{"compound": "MoP", "space_group": "P-6m2", "system": "In migration by the vacancy mechanism, on Mo's site, paired with a vacancy of Mo", "method": "RPBE on r²SCAN geometries", "remark": "not checked against measurements; a structure wasn't relaxed in its final electronic state", "impurity–vacancy binding energy (positive if attractive) [eV]": 0.38}
{"compound": "NiSi2", "space_group": "Fm-3m", "system": "Pd migration by the vacancy mechanism, on Si's site, paired with a vacancy of Si", "method": "optB86b-vdW on r²SCAN geometries", "remark": "not checked against measurements; a lower, disordered structure isn't counted; may not be converged with the cell's size", "impurity–vacancy binding energy (positive if attractive) [eV]": -0.32}
{"compound": "SiTi", "space_group": "Pnma, No. 62", "system": "vanadium diffusion by exchange with a vacancy, replacing titanium, paired with a titanium vacancy, with b < c < a", "method": "RPBE on r²SCAN geometries", "remark": "not checked against measurements", "impurity–vacancy binding energy (positive if attractive) [eV]": 0.15}
{"compound": "IrSi", "space_group": "Pnma, No. 62", "system": "zirconium diffusion by exchange with a vacancy, Ir-site species + V_Ir pair, cell setting with b < a < c", "method": "PBEsol on r²SCAN geometries", "remark": "not checked against measurements; may not be converged with the cell's size", "impurity–vacancy binding energy (positive if attractive) [eV]": 0.38}
{"compound": "WC", "space_group": "P-6m2", "system": "Au migration by the vacancy mechanism, on C's site, paired with a vacancy of C", "method": "PBEsol on r²SCAN geometries", "remark": "not checked against measurements; the host rearranges differently round the pair and the lone vacancy", "impurity–vacancy binding energy (positive if attractive) [eV]": 0.84}
{"compound": "ScAl", "space_group": "Pm-3m", "system": "Nb migration by the vacancy mechanism, on Sc's site, paired with a vacancy of Sc", "method": "r2SCAN", "remark": "not checked against measurements", "impurity–vacancy binding energy (positive if attractive) [eV]": 0.17}
{"compound": "NbSi2", "space_group": "P6222, No. 180", "system": "iridium diffusion by exchange with a vacancy, substitutional on the Si site, paired with V_Si", "method": "optB86b-vdW on r²SCAN geometries", "remark": "not checked against measurements", "impurity–vacancy binding energy (positive if attractive) [eV]": 0.62}
{"compound": "W2C", "space_group": "P-31m", "system": "Ca migration by the vacancy mechanism, on W's site, paired with a vacancy of W", "method": "RPBE on r²SCAN geometries", "remark": "not checked against measurements", "impurity–vacancy binding energy (positive if attractive) [eV]": 0.50}
{"compound": "CZr", "space_group": "Fm-3m, No. 225", "system": "potassium diffusion by exchange with a vacancy, substitutional on the Zr site, paired with V_Zr", "method": "PBEsol on r²SCAN geometries", "remark": "not checked against measurements", "impurity–vacancy binding energy (positive if attractive) [eV]": 4.67}
{"compound": "CTa", "space_group": "Fm-3m, No. 225", "system": "hafnium diffusion by exchange with a vacancy, substitutional on the Ta site, paired with V_Ta", "method": "r2SCAN", "remark": "not checked against measurements", "impurity–vacancy binding energy (positive if attractive) [eV]": -0.03}
{"compound": "NTa", "space_group": "P-6m2, No. 187", "system": "indium diffusion by exchange with a vacancy, substitutional on the N site, paired with V_N", "method": "PBEsol on r²SCAN geometries", "remark": "not checked against measurements; may not be converged with the cell's size; a structure wasn't relaxed in its final electronic state", "impurity–vacancy binding energy (positive if attractive) [eV]": 0.90}
{"compound": "CHf", "space_group": "Fm-3m, No. 225", "system": "iron diffusion by exchange with a vacancy, substitutional on the C site, paired with V_C", "method": "PBEsol on r²SCAN geometries", "remark": "not checked against measurements", "impurity–vacancy binding energy (positive if attractive) [eV]": 0.29}